Simulation summary

When a neutral N interstitial in Zr4InTe8 (space group R-3m) (26-atom cell) is calculated with DFT (r2SCAN), the maximum atomic displacement in the host lattice is 0.705 Å. When a substitutional antimony impurity at the germanium site (site 1 of 3) in orthorhombic ordered Ge0.75Si0.25 (space group No. 51) (substitution level 1/24) is calculated with hybrid DFT (HSE06), the calculated widest gap in the density of states around E_F is 0.715 eV and the calculated HOMO-LUMO gap is 0.000 eV. We ran DFT (r2SCAN) on orthorhombic NiSnSb(010) (space group No. 31) (film 10.9 angstroms in thickness) and found that its E_surf is 1.3 J m-2. We ran DFT-PBEsol on tetragonal ordered Hf0.5Zr0.5SnS4(100) (space group No. 119) (film 12.5 angstroms in thickness) and found that its E_surf is 0.3 J m-2. We ran AM05 on orthorhombic ordered InTe0.5S0.5(110) (space group No. 31) (film 6.3 angstroms in thickness) and found that its ionization potential is 5.1 eV. We ran rVV10 on neutral antimony on the phosphorus site in triclinic antimony phosphide (space group No. 2) (periodic cell with 36 atoms) (remark: doubtful: the cells may differ in a second way, such as a distortion that only some of them made, so their differences needn't come from the stated change) and found that its mean density of states in a window of roughly ±0.4 eV centred on E_F is 0.192 states/eV per atom. We ran hybrid DFT (HSE06) on a slab cut parallel to the (010) plane of CrPt5 (roughly 12 Å in thickness, outermost Pt sites occupied by Au) and found that its work function φ is 4.8 eV. We ran DFT (r2SCAN) on tetragonal Fe5Co4 (space group No. 139) and found that its S-wave velocity of the polycrystalline material is 3.606 km/s and its θ_D from elastic constants is 530.5 K. We ran hybrid DFT (HSE06) on orthorhombic RbBeF3(001) (space group No. 19) (film 18.8 angstroms in thickness) and found that its nearest-neighbor distance averaged over all atoms is 1.784 Å, its film thickness t from the outermost nuclear positions is 16.59 Å and its minimum nearest-neighbour distance is 1.500 Å. We ran DFT (r2SCAN) on a neutral vacant sulfur site (site 4 of 4) in monoclinic Zr2TiS4Se2 (space group No. 8) (periodic cell with 36 atoms) and found that its total spin magnetic moment of the cell is 2 μ_B and its maximum site-projected spin moment is 0.537 μ_B. We ran DFT (LDA) on cubic TiVCoAl (space group No. 216) and found that its calculated electronic band gap is 0.0 eV. We ran HISS on the (100) surface of Cs5F4Cl (space group C2/m) (12.5 Å film) (remark: doubtful: it includes the strain energy of another functional's geometry) and found that its E_surf is 0.2 J m-2. When tetragonal ordered Mg0.5Cd0.5S0.5Te0.375Se0.125 (space group No. 139) is calculated with DFT (r2SCAN) (remark: doubtful: the cell and its end members may not have kept one structure), the energy relative to the composition-weighted average of MgCdSSe and MgCdSTe in their P4/mmm forms is 7.929 meV atom⁻¹. We ran DFT (r2SCAN) on YCuAs2 (space group C2/m) and found that its a-axis length is 5.487 Å, its cell length b is 5.487 Å and its lattice parameter c is 10.33 Å. We ran DFT (r2SCAN) on a substitutional mercury impurity at the cadmium site (site 1 of 4) in triclinic Mg3Cd4Se2Te5 (space group No. 1) (substitution level 1/8) and found that its calculated widest gap in the density of states around E_F is 1.544 eV and its calculated HOMO-LUMO gap is 1.544 eV. When a 2D sheet of copper(II) tetracyanoborate is calculated with DFT-PBEsol, the calculated HOMO-LUMO gap is 0.946 eV. We ran DFT (LDA) on tetragonal BaAg2BSe4(100) (space group No. 121) (film 6.8 angstroms in thickness) and found that its calculated electronic band gap is 0.0 eV. When orthorhombic Pd5Ag(010) (space group No. 65) (film 17.6 angstroms in thickness) is calculated with PET-OMat-S (machine-learned potential), the E_surf is 1.5 J m-2. When Si substituting for C in Mo2GaC (space group R3m) (1 in 7) is calculated with hybrid DFT (HSE06), the mean density of states in a window of roughly ±0.4 eV centred on E_F is 0.386 states/eV per atom. We ran DFT (r2SCAN) on a neutral vacant sulfur site (next to 2 La, 1 Na and 3 Sr) in monoclinic NaSr2LaS4 (space group No. 10) (32-atom supercell, elemental reference states) and found that its defect formation energy is 5.4 eV. We ran hybrid DFT (HSE06) on tetragonal Zr5GaSn2 (space group No. 140) and found that its calculated electronic band gap is 0.0 eV. When a 2D sheet of monoclinic SbGaTe3 (space group No. 11) (number of layers: 2) is calculated with HSEsol, the electron affinity is 4.5 eV. We ran DFT-PBEsol on a slab cut parallel to the (11-20) plane of NbPtCu (~9 Å thick) and found that its a-axis length is 2.706 Å, its cell length b is 7.481 Å, its nearest-neighbor distance averaged over all atoms is 2.564 Å and its thickness between the outermost atoms is 6.799 Å. When monoclinic La3PtCu(010) (space group No. 12) (film 8.1 angstroms in thickness) is calculated with PET-MAD-S 1.6 (machine-learned potential), the E_surf is 1.1 J m-2.